interstitial H solute at the symmetric Σ5 (310) grain boundary with tilt axis [001] in CsCl-structure RuAl, number of solute atoms per unit GB area = 3.55 nm⁻² | PBEsol + Landauer transport (remark: the same calculation in r2SCAN missed its lab check on pure metals' clean boundaries) | change in specific resistance relative to the clean grain boundary: -0.28 fΩ m² | AR: 1.95 fΩ m² | average electron reflection coefficient: 71.8 % | Landauer conductance per unit area: 0.3692 ×10¹⁵ S/m²
interstitial oxygen at the asymmetric 48.9° Σ51 boundary (1 -4 0)/(-10 -2 7) in body-centred cubic molybdenum, rank 23 among 121 sites, lowest MLIP energy first, solute density 0.81 nm⁻² | LAK + Landauer transport (remark: the same calculation in r2SCAN missed its lab check on pure metals' clean boundaries) | change in specific resistance relative to the clean grain boundary: 0.030 fΩ m² | AR: 1.10 fΩ m² | mean electron reflectivity seen from the (1 -4 0) grain: 57.2 % | mean electron reflectivity seen from the (-10 -2 7) grain: 55.1 % | Landauer conductance per unit area: 0.5122 ×10¹⁵ S/m²
S replacing Ti at the (113) twin boundary of C54-type TiSi2, solute density 2.79 per nm², axis labels chosen so that a < b < c | PBEsol + Landauer transport (remark: the same calculation in r2SCAN missed its lab check on pure metals' clean boundaries; may not be converged) | change in specific resistance relative to the clean grain boundary: 1.12 fΩ m² | AR: 2.78 fΩ m² | average electron reflection coefficient: 62.5 % | Landauer conductance per unit area: 0.2250 ×10¹⁵ S/m²
Ru at the Σ9 (221)[1-10] symmetric tilt boundary in face-centred cubic Cu, taking the place of copper atoms, 5.21 solute atoms per square nanometre | LAK + Landauer transport (remark: the same calculation in r2SCAN missed its lab check on pure metals' clean boundaries; the solute hardly binds there; the solute's site lies off the boundary plane; may not be converged) | change in specific resistance relative to the clean grain boundary: 0.37 fΩ m² | AR: 0.625 fΩ m² | average electron reflection coefficient: 41.6 % | Landauer conductance per unit area: 0.6658 ×10¹⁵ S/m²
C at the Σ11 [1-10] symmetric tilt grain boundary with (113) boundary plane in fcc Rh, solute in interstitial positions, 2.78 per nm² of boundary area | PBEsol + Landauer transport (remark: the same calculation in r2SCAN missed its lab check on pure metals' clean boundaries) | change in specific resistance relative to the clean grain boundary: 0.037 fΩ m² | AR: 0.238 fΩ m² | average electron reflection coefficient: 35.8 % | Landauer conductance per unit area: 1.504 ×10¹⁵ S/m²
N at the asymmetric 31° grain boundary (-5 -3 4)/(-3 2 1) in θ-CuAl2, lowest arrangement found, 3.63 solute atoms per nm² | LAK + Landauer transport (remark: the same calculation in r2SCAN missed its lab check on pure metals' clean boundaries; the solute changed the boundary's structure) | change in specific resistance relative to the clean grain boundary: 0.278 fΩ m² | AR: 1.31 fΩ m² | mean electron reflectivity seen from the (-5 -3 4) grain: 55.6 % | mean electron reflectivity seen from the (-3 2 1) grain: 54.3 % | Landauer conductance per unit area: 0.4186 ×10¹⁵ S/m²
N at the symmetric (11-24)[1-100] tilt GB in Ru (hcp), solute in interstitial positions, 3.1 per nm² of boundary area | PBEsol + Landauer transport (remark: the same calculation in r2SCAN missed its lab check on pure metals' clean boundaries; may not be converged) | change in specific resistance relative to the clean grain boundary: -0.142 fΩ m² | AR: 0.600 fΩ m² | average electron reflection coefficient: 51.2 % | Landauer conductance per unit area: 0.8542 ×10¹⁵ S/m²
C substituting for Si at the Σ5 (310)[001] symmetric tilt grain boundary in fluorite CoSi2, number of solute atoms per unit GB area = 1.12 nm⁻² | LAK + Landauer transport (remark: the same calculation in r2SCAN missed its lab check on pure metals' clean boundaries; a lower structure may exist; may not be converged) | change in specific resistance relative to the clean grain boundary: 0.51 fΩ m² | AR: 2.99 fΩ m² | average electron reflection coefficient: 70.1 % | Landauer conductance per unit area: 0.2349 ×10¹⁵ S/m²
chlorine substituted for silicon at the (011) twin boundary in MnP-structured NiSi, number of solute atoms per unit GB area = 3.01 nm⁻² | r2SCAN + Landauer transport (remark: this method missed its lab check on pure metals' clean boundaries; may not be converged) | change in specific resistance relative to the clean grain boundary: 0.29 fΩ m² | AR: 2.13 fΩ m² | average electron reflection coefficient: 54.5 % | Landauer conductance per unit area: 0.2561 ×10¹⁵ S/m²
NiAl (CsCl prototype) with Al replaced by Cu at the Σ5 [001](310) STGB, number of solute atoms per unit GB area = 1.29 nm⁻² | r2SCAN + Landauer transport (remark: this method missed its lab check on pure metals' clean boundaries; may not be converged) | change in specific resistance relative to the clean grain boundary: -0.028 fΩ m² | AR: 0.546 fΩ m² | average electron reflection coefficient: 35.3 % | Landauer conductance per unit area: 0.6471 ×10¹⁵ S/m²
Cu substituting for Sc at the Σ5 (310)[001] symmetric tilt grain boundary in L12 Al3Sc, 1.89 solute atoms per nm² | PBEsol + Landauer transport (remark: the same calculation in r2SCAN missed its lab check on pure metals' clean boundaries; may not be converged) | change in specific resistance relative to the clean grain boundary: 0.68 fΩ m² | AR: 2.44 fΩ m² | average electron reflection coefficient: 58.7 % | Landauer conductance per unit area: 0.2401 ×10¹⁵ S/m²
Si at the Σ11 [1-10] symmetric tilt grain boundary with (113) boundary plane in fcc Ir, taking the place of iridium atoms, 8.16 solute atoms per square nanometre | LAK + Landauer transport (remark: the same calculation in r2SCAN missed its lab check on pure metals' clean boundaries; the solute changed the boundary's structure; may not be converged) | change in specific resistance relative to the clean grain boundary: 0.472 fΩ m² | AR: 0.770 fΩ m² | average electron reflection coefficient: 60.7 % | Landauer conductance per unit area: 0.7882 ×10¹⁵ S/m²